Task: estimate the HSE06 result for Ti₄PtZn (P4/mmm, tetragonal).
Answer: computed Eg 0.0 eV

Q: What does EV93 give for Zr2Sc4CoBi2 (Amm2)?
A: The electronic density of states near the Fermi level (within about 0.4 eV) is 0.974 states/eV per atom.

Q: What does N12-SX give for MgCu₂SiS₂Se₂ (Fmm2, orthorhombic)?
A: The computed Eg is 2.6 eV.

Q: What does PBEsol+DMFT give for the (0001) surface of MnFe2Ni2 (R-3m) (4.0 Å film)?
A: The computed Eg is 0.0 eV.

Task: estimate the HSE06 result for Ba substituting for Y (site 1 of 2) in hexagonal YGaO3 (P63cm) (1 in 6).
Answer: computed largest gap near EF 3.265 eV, net spin magnetic moment per cell 1 μ_B and largest single-site spin moment (m_max) 0.342 μ_B

Q: What does PBEsol give for Bi incorporated on the Pb sublattice in La₂PbTiO₆ (R3, rhombohedral) (1 in 4)?
A: The computed largest gap near EF is 1.348 eV and the computed highest occupied to lowest unoccupied eigenvalue gap is 0.609 eV.

Q: What does r2SCAN+SOC give for SmTl₃ (111) (Pm-3m, cubic) (5.5 Å film)?
A: The electronic density of states near the Fermi level (within about 0.2 eV) is 1.998 states/eV per atom, the largest single-site spin moment (m_max) is 5.454 μ_B and the maximum magnitude of the site-projected orbital moment is 0.620 μ_B.

Task: estimate the HSEsol result for Li₆UO₆ (R-3m, rhombohedral).
Answer: computed Eg 4.1 eV

Task: estimate the HSE06 result for AuAg₄ (10-11) (R-3m, rhombohedral) (7.4 Å film).
Answer: electronic density of states near the Fermi level (within about 0.2 eV) 0.232 states/eV per atom

Q: What does PBEsol give for Mo substituting for Hf in Hf2Fe3Al (P63/mmc) (1 in 12)?
A: The lattice parameter along the a axis is 4.926 angstrom, the lattice parameter c is 7.957 angstrom, the mean dopant-site bond length (CN = 16) is 2.880 angstrom and the lattice volume change on a per-atom basis is -0.938 %.

Task: estimate the HSE03 result for RbScF₂Cl₂ (P4/mmm, tetragonal).
Answer: computed Eg 5.8 eV

Q: What does LDA give for InGa₃PAs₃ (010) (P1, triclinic) (6.0 Å film)?
A: The E_vac − E_VBM is 5.3 eV.